According to LAK on r²SCAN geometries, an O atom (bonded to 2 In and 2 Zn; to 2 In and 1 Zn without the defect; 3.52 Å from the defect) at an O vacancy (charge +2; the missing O was bonded to 3 In and 1 Zn; nearest metals In at 2.4 Å, In at 2.6 Å, Zn at 2.8 Å, In at 3.2 Å and Zn at 3.3 Å) in amorphous InGaZnO4 of low density (5.24 g/cm³) (remark: such values missed their lab check; a learned potential made the glass; includes a lasting rearrangement of the glass) has a ¹⁷O quadrupole coupling constant (C_Q) of -1.82 MHz.
According to PBEsol on HSE06 geometries, a nearest-neighbor Ge_Si–O_i pair in α-quartz silicon dioxide [#154] (charge +1, spin 1/2, about C1 symmetry) has a total net spin on germanium atoms of 0.00 electrons, a total net spin on oxygen atoms of 1.00 electrons and a total net spin on silicon atoms of 0.00 electrons.